Simulation summary

Q: What does HSE06 hybrid DFT give for a substitutional arsenic impurity at the silicon site paired with a substitutional nitrogen impurity at the carbon site (As_Si–N_C) in 4H-carborundum (most stable geometry for each charge state) (remark: not checked against measurements)?
A: The donor level (+1/0) above Ev is 1.78 eV, the linear pressure coefficient of ε(+1/0) − E_VBM is 14 meV/GPa and the pressure coefficient of the (+1/0) transition level relative to the conduction band, as depth below the CBM is -12 meV/GPa.

Task: estimate the rev-vdW-DF2 result for an adatom of Pt on free-standing monolayer 1T-ZrS2 (remark: one charge is never the lowest in HSE06 (negative U); such values missed their lab check).
Answer: donor level (+1/0) above Ev 0.00 eV, donor level (+1/0) below Ec 1.14 eV and absolute (+1/0) transition level (vacuum level = 0) -6.60 eV

Q: What does DD-RSH-CAM + a hydrogenic model with r2SCAN's band mass give for Y on Pb's site in rock-salt PbSe (Fm-3m) (remark: spin-orbit coupling matters here, and is left out; this method missed its lab check)?
A: The donor level (+1/0) above Ev is 0.54 eV and the donor level (+1/0) below Ec is 0.00 eV.

Q: What does HISS give for Ag on Ge's site in rutile GeO2 (P42/mnm) (net spin 2 μB at charge -1 and 1 μB at charge -2) (remark: this method missed its lab check)?
A: The double acceptor level (-1/-2) above Ev is 3.46 eV and the double acceptor level (-1/-2) below Ec is 1.57 eV.

Q: What does HSE06 hybrid DFT give for a missing oxygen atom (V_O) in rocksalt magnesia (net magnetization 1 μB (q = +1), 0 μB (q = 0))?
A: The donor level (+1/0) above Ev is 3.77 eV and the donor level (+1/0) below Ec is 2.77 eV.

Q: What does HISS give for a substitutional iron impurity at the gallium site paired with a fluorine interstitial defect (Fe_Ga–F_i) in wurtzite gallium(III) nitride (P63mc) (net magnetization 4 μB (q = 0), 5 μB (q = -1)) (remark: the same atoms are lower as another defect; this method missed its lab check)?
A: The acceptor level (0/-1) above Ev is 0.90 eV and the acceptor level (0/-1) below Ec is 3.16 eV.

Q: What does HISS give for Sb on Si's site next to Zn on Si's site in diamond cubic Si (Fd-3m) (net spin 1 μB at charge 0 and 0 μB at charge -1) (remark: this method missed its lab check)?
A: The acceptor level (0/-1) above Ev is 0.44 eV and the acceptor level (0/-1) below Ec is 0.97 eV.

Task: estimate the DD-RSH-CAM result for Pb on Ga's site in Ga3AlP4 (P-43m) (an ordered alloy) (remark: spin-orbit coupling matters here, and is left out; this method missed its lab check).
Answer: donor level (+1/0) above Ev 1.82 eV, donor level (+1/0) below Ec 0.56 eV, acceptor level (0/-1) above Ev 2.13 eV and acceptor level (0/-1) below Ec 0.24 eV

Task: estimate the G0W0 from r2SCAN + r2SCAN relaxation energies result for Sc on C's site in Si2CN4 (Aea2) (remark: less sure for a partly filled d or f shell; a charge may not be stable; the host's gap may be too narrow; not converged with the cell's size; not checked against measurements).
Answer: double donor level (+2/+1) above Ev 2.26 eV and donor level (+1/0) above Ev 2.42 eV

Q: What does HSE06 hybrid DFT give for the in-layer Cu interstitial defect in free-standing ML 1T-PtSe2 (remark: the same atoms are lower as another defect; such values missed their lab check)?
A: The acceptor level (0/-1) above Ev is 1.08 eV, the acceptor level (0/-1) below Ec is 0.89 eV and the absolute (0/-1) transition level (vacuum level = 0) is -5.05 eV.

Q: What does DD-r2SCAN give for a rhodium interstitial defect (Rh_i) in corundum (aluminium oxide) (most stable geometry for each charge state) (remark: not checked against measurements)?
A: The double donor level (+2/+1) above Ev is 4.83 eV, the linear pressure coefficient of ε(+2/+1) − E_VBM is 2 meV/GPa and the pressure coefficient of the (+2/+1) transition level relative to the conduction band, as depth below the CBM is 48 meV/GPa.

Task: estimate the HISS result for Si on Hf's site in HfZrO4 (Pc) (net spin 1 μB at charge +1 and 0 μB at charge 0) (remark: it has rearranged away from the named sites; this method missed its lab check).
Answer: donor level (+1/0) above Ev 1.57 eV and donor level (+1/0) below Ec 4.92 eV